DFT results

GeSeTe (I212121) by HSE06 => volume 32.6 Å³/atom